Calculated properties

[r²SCAN] NaYb2TaO6 [Pmn21]: occupation n_5d per Yb atom = 1.2, centre of gravity of the occupied Yb 5d states with respect to the top of the valence band = -3.10 eV, occupation n_4f per Yb atom = 13, centre of gravity of the occupied Yb 4f states with respect to the top of the valence band = -1.40 eV, occupation n_5d per Ta atom = 2.3, centre of gravity of the occupied Ta 5d states with respect to the top of the valence band = -3.98 eV
[r²SCAN] Sr2Rh5Ga4 [Fmmm]: occupation n_4d per Rh atom = 8.5, barycentre of the filled part of the Rh 4d band referenced to the Fermi energy = -2.06 eV, occupation n_4s per Ga atom = 1.2, barycentre of the filled part of the Ga 4s band referenced to the Fermi energy = -6.61 eV, occupation n_4p per Ga atom = 2.1, barycentre of the filled part of the Ga 4p band referenced to the Fermi energy = -2.80 eV
[r²SCAN+U] UPuO5 [C2/c]: occupation n_5f per Pu atom = 4.8, centre of gravity of the occupied Pu 5f states with respect to the top of the valence band = -1.38 eV, occupation n_2p per O atom = 4.5, centre of gravity of the occupied O 2p states with respect to the top of the valence band = -2.94 eV
[r²SCAN+rVV10] Ca3BiP [Pmmn]: occupation n_6s per Bi atom = 1.8, centre of gravity of the occupied Bi 6s states with respect to the top of the valence band = -9.83 eV, occupation n_6p per Bi atom = 4.9, centre of gravity of the occupied Bi 6p states with respect to the top of the valence band = -1.18 eV, occupation n_3p per P atom = 5.0, centre of gravity of the occupied P 3p states with respect to the top of the valence band = -1.74 eV
[r²SCAN] SrNiPdSi2 [I-4m2]: occupation n_3d per Ni atom = 8.9, barycentre of the filled part of the Ni 3d band referenced to the Fermi energy = -2.00 eV, occupation n_4d per Pd atom = 9.3, barycentre of the filled part of the Pd 4d band referenced to the Fermi energy = -4.13 eV, occupation n_3p per Si atom = 3.2, barycentre of the filled part of the Si 3p band referenced to the Fermi energy = -3.15 eV
[r²SCAN+rVV10] C15H16BrNO4 [P21]: occupation n_2p per N atom = 3.5, centre of gravity of the occupied N 2p states with respect to the top of the valence band = -6.08 eV, occupation n_4p per Br atom = 5.0, centre of gravity of the occupied Br 4p states with respect to the top of the valence band = -1.80 eV
[r²SCAN] HfPdZnAl [F-43m]: occupation n_5d per Hf atom = 3.4, barycentre of the filled part of the Hf 5d band referenced to the Fermi energy = -3.12 eV, occupation n_4d per Pd atom = 9.2, barycentre of the filled part of the Pd 4d band referenced to the Fermi energy = -4.33 eV, occupation n_3d per Zn atom = 9.9, barycentre of the filled part of the Zn 3d band referenced to the Fermi energy = -8.23 eV
[r²SCAN+U+rVV10] CaFe2I8 [C2/m]: occupation n_3d per Fe atom = 6.1, centre of gravity of the occupied Fe 3d states with respect to the top of the valence band = -5.44 eV, occupation n_5p per I atom = 5.4, centre of gravity of the occupied I 5p states with respect to the top of the valence band = -1.43 eV
[r²SCAN+rVV10] Ag(O2)F [P21]: occupation n_4d per Ag atom = 9.6, centre of gravity of the occupied Ag 4d states with respect to the top of the valence band = -2.33 eV, occupation n_2p per O atom = 3.9, centre of gravity of the occupied O 2p states with respect to the top of the valence band = -5.96 eV, occupation n_2p per F atom = 5.7, centre of gravity of the occupied F 2p states with respect to the top of the valence band = -3.48 eV
[r²SCAN] Fe2PSe3 [Pm]: occupation n_3d per Fe atom = 6.9, barycentre of the filled part of the Fe 3d band referenced to the Fermi energy = -1.77 eV, occupation n_3p per P atom = 3.5, barycentre of the filled part of the P 3p band referenced to the Fermi energy = -3.73 eV, occupation n_4p per Se atom = 4.3, barycentre of the filled part of the Se 4p band referenced to the Fermi energy = -4.33 eV
[r²SCAN] YGa5 [Cmmm]: occupation n_4d per Y atom = 2.4, barycentre of the filled part of the Y 4d band referenced to the Fermi energy = -2.83 eV, occupation n_4s per Ga atom = 1.1, barycentre of the filled part of the Ga 4s band referenced to the Fermi energy = -5.88 eV, occupation n_4p per Ga atom = 1.9, barycentre of the filled part of the Ga 4p band referenced to the Fermi energy = -3.94 eV
[r²SCAN] Ba2Si3 [Cmcm]: occupation n_5p per Ba atom = 6.0, barycentre of the filled part of the Ba 5p band referenced to the Fermi energy = -14.00 eV, occupation n_3p per Si atom = 3.4, barycentre of the filled part of the Si 3p band referenced to the Fermi energy = -3.32 eV
[r²SCAN] Hg2Sb2O7 [Fd-3m]: occupation n_2p per O atom = 5.1, centre of gravity of the occupied O 2p states with respect to the top of the valence band = -2.86 eV
[r²SCAN] MgCu3Al2 [P4/mmm]: occupation n_3d per Cu atom = 9.8, barycentre of the filled part of the Cu 3d band referenced to the Fermi energy = -4.12 eV, occupation n_3p per Al atom = 2.7, barycentre of the filled part of the Al 3p band referenced to the Fermi energy = -4.51 eV
[r²SCAN] Pt2InSn2 [P63/mmc]: occupation n_5d per Pt atom = 9.0, barycentre of the filled part of the Pt 5d band referenced to the Fermi energy = -3.60 eV, occupation n_5s per In atom = 1.3, barycentre of the filled part of the In 5s band referenced to the Fermi energy = -5.39 eV, occupation n_5p per In atom = 2.0, barycentre of the filled part of the In 5p band referenced to the Fermi energy = -3.49 eV
[r²SCAN+U+rVV10] Sr3LaBi4Cu2O12 [P1]: occupation n_6p per Bi atom = 1.7, barycentre of the filled part of the Bi 6p band referenced to the Fermi energy = -5.24 eV, occupation n_3d per Cu atom = 9.2, barycentre of the filled part of the Cu 3d band referenced to the Fermi energy = -4.84 eV, occupation n_2p per O atom = 5.0, barycentre of the filled part of the O 2p band referenced to the Fermi energy = -4.35 eV
[r²SCAN] U2Ir2In [P4/mbm]: occupation n_6d per U atom = 2.8, barycentre of the filled part of the U 6d band referenced to the Fermi energy = -3.23 eV, occupation n_5f per U atom = 2.9, barycentre of the filled part of the U 5f band referenced to the Fermi energy = -0.96 eV, occupation n_5d per Ir atom = 7.8, barycentre of the filled part of the Ir 5d band referenced to the Fermi energy = -3.12 eV
[r²SCAN+rVV10] C9H14Cl4 [P-1]: occupation n_2p per C atom = 3.1, occupation n_1s per H atom = 0.7, centre of gravity of the occupied H 1s states with respect to the top of the valence band = -3.80 eV, occupation n_3p per Cl atom = 5.1, centre of gravity of the occupied Cl 3p states with respect to the top of the valence band = -1.87 eV
[r²SCAN] CoNiZnAl [F-43m]: occupation n_3p per Al atom = 2.8, barycentre of the filled part of the Al 3p band referenced to the Fermi energy = -4.04 eV
[r²SCAN+U] YbV2O6 [C2/m]: occupation n_2p per O atom = 4.8, barycentre of the filled part of the O 2p band referenced to the Fermi energy = -4.69 eV
[r²SCAN+rVV10] K3La3HfS8 [R-3m]: occupation n_3p per S atom = 4.9, centre of gravity of the occupied S 3p states with respect to the top of the valence band = -1.25 eV
[r²SCAN] Mn3FePd12 [P4/mmm]: occupation n_3d per Mn atom = 5.4, barycentre of the filled part of the Mn 3d band referenced to the Fermi energy = -2.86 eV, occupation n_3d per Fe atom = 6.3, barycentre of the filled part of the Fe 3d band referenced to the Fermi energy = -3.94 eV, occupation n_4d per Pd atom = 9.3, barycentre of the filled part of the Pd 4d band referenced to the Fermi energy = -2.75 eV
[r²SCAN+rVV10] Ca3Bi2Sb [P63/mcm]: occupation n_6s per Bi atom = 1.8, barycentre of the filled part of the Bi 6s band referenced to the Fermi energy = -10.33 eV, occupation n_6p per Bi atom = 4.4, barycentre of the filled part of the Bi 6p band referenced to the Fermi energy = -1.71 eV, occupation n_5s per Sb atom = 1.8, barycentre of the filled part of the Sb 5s band referenced to the Fermi energy = -8.75 eV
[r²SCAN] Co2PdGe2 [P4/mbm]: occupation n_3d per Co atom = 8.0, barycentre of the filled part of the Co 3d band referenced to the Fermi energy = -1.72 eV, occupation n_4d per Pd atom = 9.3, barycentre of the filled part of the Pd 4d band referenced to the Fermi energy = -3.15 eV, occupation n_4s per Ge atom = 1.4, barycentre of the filled part of the Ge 4s band referenced to the Fermi energy = -9.76 eV